DFT results

CH₃CH₂I* → CH₂CH₂I* + H* on Ru(0001) at a TMM precoverage of 2.9 nm⁻², 1.02 nm² cell, tmm: trimethylenemethane
functional: harmonic transition-state theory on rev-vdW-DF2
remark: this method missed its lab check on clean surfaces' barriers; further bonds break past the saddle
log10 of the forward rate constant in s⁻¹ (200 °C): 4.2
log10 of the forward rate constant in s⁻¹ (300 °C): 5.5
log10 of the forward rate constant in s⁻¹ (400 °C): 6.5
log10 of the reaction probability per collision from the gas (300 °C, if the layer doesn't block it): -8.0

amorphous gallium-zinc oxide (5:1 Ga:Zn), 13 O atoms (those within 4 Å of the defect) at interstitial H (charge -1; as H on metal; nearest metals Ga at 1.7 Å, Zn at 1.7 Å, Ga at 3.0 Å, Ga at 3.1 Å and Ga at 3.2 Å)
functional: r²SCAN
remark: not checked against measurements; a learned potential made the glass; usually not the lowest form at this charge; includes a lasting rearrangement of the glass; without the cell's charged background, about 0.2 eV higher per unit of positive charge
mean initial-state O 1s binding-energy shift (relative to the same atoms without the defect): -0.15 eV

pristine Rh(111), band of the rock of CH3 bonded to N (the 2nd highest in wavenumber of 3 such; one mode per cell) at the reacting site before the step NMe2* + H* → HNMe2 (earlier: HNMe2 dissociates at a bond to H), 1.0 nm² per periodic cell
functional: rev-vdW-DF2
remark: such values missed their lab check in r2SCAN+rVV10
harmonic wavenumber: 1082 cm-1

Pt₂Si (diplatinum silicide) (space group I4/mmm), stretched along [001], otherwise unconstrained
functional: r²SCAN
remark: past the first instability in r2SCAN
stiffness of the softest long-wavelength acoustic wave (at 17.5% tensile strain): 2.7 GPa
stiffness of the softest long-wavelength acoustic wave (at 20% tensile strain): -8.2 GPa
stiffness of the softest long-wavelength acoustic wave (at 32.5% tensile strain): -21.1 GPa

α-cristobalite SiO2(101) with 4.9 single silanols per nm², band of the rock of NH2 bonded to N and Ru (mixed with the twist of NH2 bonded to N and Ru; one mode per cell) at the reacting site after the step O-Ru(EtCp)* + N2H4 → O-Ru(NHNH2)* + EtCpH (earlier: Ru(EtCp)(dmpd) binds at O-H and loses dmpd as Hdmpd; dmpd = 2,4-dimethylpentadienyl), 1.6 nm² cell
functional: r²SCAN+rVV10
remark: the product may have lower forms; less sure, as it couples to atoms that were held
share of the named motion in the band: 51 %

β-silicon nitride (space group P6₃/m), nitrogen vacancy paired with carbon at the silicon position (V(N)–C(Si)), N site type: 3 × Si at mean 1.73 Å, spin polarization 0 μB at q = +1 and 1 μB at q = 0
functional: r²SCAN
remark: such barriers missed their lab check, and real ones can be far lower
classical capture barrier from the configuration-coordinate curves (hole capture at charge 0): 0.44 eV
Marcus capture barrier (hole capture at charge 0): 0.54 eV

4H-SiC (space group P63mc), Ga on Si's site next to interstitial O, 4H polytype, charge 0, spin 1/2, on the quasi-cubic site of Si, about Cs symmetry, nucleus: O with 1 C at 1.35 Å, 1 Si at 1.65 Å and 1 Ga at 2.01 Å, part of the defect, 1.35 Å from the atom with the most spin
functional: PBEsol on HSE06 geometries
isotropic ¹⁷O hyperfine coupling a: -21.3 MHz
axial ¹⁷O hyperfine coupling b (A∥ = a + 2b): -16.9 MHz
quadrupole coupling eQVzz/h of ¹⁷O: 7.74 MHz
net spin on the atom (in its Voronoi cell): 0.097 electrons

F-43m ZnTe with [Cu_Zn] = 1.1×10²¹ cm⁻³ (6.25% of Zn sites), periodic dopant array, charge state q = 0, cell fixed to the undoped r2SCAN+rVV10 lattice, no SOC
functional: HSE06 on r²SCAN geometries
remark: not checked against measurements
shift of the valence band edge on doping (aligned at the host's cores): 0.191 eV
spectral weight kept by the valence band edge: 93 %
share of the valence band edge on Cu: 7.7 %
shift of the conduction band edge on doping (aligned at the host's cores): 0.074 eV
spectral weight kept by the conduction band edge: 98 %
share of the conduction band edge on Cu: 1.2 %

short-circuited TiN(111)/Pca2_1-HfO₂(001)/TiN(111) heterostructure with each electrode terminated by its Ti plane, 8 cation planes thick, rock-salt TiN strained to fit the film, abrupt single-domain model, polarization counted from cubic fluorite, with 1/2 F added for each outermost cation at its top interface, polarized away from the top interface, at the interface that the polarization points away from
functional: r²SCAN+rVV10
remark: not checked against measurements
distance from the film's outermost cations to the electrode's first plane: 2.89 Å
buckling of the electrode's first plane: 0.21 Å
Bader charge of the nearer half of the electrode: 7.38 e/nm²
mean Bader charge of the film's outermost F: -0.82 e
mean Bader charge of the film's outermost O: -1.37 e
greatest height of the film's F beyond its outermost cations: 1.12 Å

the aqueous cleavage of the Si-O bond of SiF3-OSi(OH)3 (a cluster model of SiO2) by HF, 1 further explicit water, etchant at 1 mol/L, associative path
functional: ωB97M-V/C-PCM//B3LYP-D4
remark: this method missed its lab check; rough, as its top isn't a saddle
Gibbs energy barrier at 25 °C (largest rise from the reactants or any minimum reached first): 42.4 kJ/mol
log10 of the Eyring rate per bond in s⁻¹ (25 °C, 1 mol/L of etchant): 5.4

the reaction Zr(N(CH3)2)3(Cp)* + H* → Zr(N(CH3)2)3* + CpH* on Al-terminated D023-ZrAl3(110)
functional: harmonic transition-state theory on r²SCAN+rVV10//rev-vdW-DF2
remark: the same calculation in rev-vdW-DF2 missed its lab check on barriers; a lower path, on which other bonds change too, may exist
log10 of the backward rate constant in s⁻¹ (300 °C, per site at unit coverages): -2.9

gaseous MoCl5(NiPr2), name: pentachloro(diisopropylamido)molybdenum
functional: r²SCAN-D4//ωB97X-D3(BJ)
remark: not checked against measurements; this method's vertical and adiabatic electronic energies are in an impossible order, so at least one is poor
vertical ionization energy: 8.12 eV
adiabatic electron affinity: 4.06 eV
anion vertical detachment energy: 3.88 eV

chlorine interstitial defect in amorphous In-Ga-Zn oxide of metal composition In:Ga:Zn = 2:1:1, at a site where it rests at charge -1 as a chloride ion, with Cl bonded to Ga at 2.49 Å, In at 2.68 Å, In at 2.74 Å, In at 2.93 Å, Fermi level at the conduction band minimum, against ½Cl2
functional: r²SCAN
remark: a learned potential made the glass; not checked against measurements; one site in one model; includes a lasting rearrangement of the glass
formation energy (charge -1): -0.41 eV

wurtzite gallium nitride (space group P6₃mc), iron at the gallium position paired with beryllium at the gallium position (Fe(Ga)–Be(Ga)), charge -1, spin 5/2, about C1 symmetry, nucleus: Ga with 4 N at 1.94 to 1.96 Å, 3.24 Å from the atom with the most spin
functional: DD-PBE0 on HSE06 geometries
remark: the isotropic part lacks core polarization
isotropic ⁶⁹Ga hyperfine coupling a: 7.43 MHz
axial ⁶⁹Ga hyperfine coupling b (A∥ = a + 2b): 0.91 MHz

amorphous InGaZnO4, reaction In-O + NH3 → In-NH2 + H-O of one molecule with one In-O bond, at one 2.13 Å bond picked as typical, with the attacked In bonded to 5 O, and the leaving O to 1 Ga, 2 Zn and 1 In at angles of 110°, 114° and 116° to the bond
functional: PBE0-D3(BJ) on r²SCAN+rVV10 geometries
remark: the same calculation in r2SCAN+rVV10 missed its lab check on reaction energies; a learned potential made the glass; other bonds change too; the search is unsure in glasses with a metal
reaction energy (from the free gas and the empty glass, negative if favourable): 1.60 eV

initially bare Pd(111), after adsorbing 15.3 Cl per nm², 0.79 nm² cell
functional: RPBE//r²SCAN+rVV10
remark: a rebuilt layer, which a real surface needn't reach; its electronic state is in doubt; r2SCAN+rVV10 missed its lab check on level shifts; r2SCAN+rVV10's magnetism here may be an artefact
work function: 5.78 eV
change in work function from the unmodified surface: 0.76 eV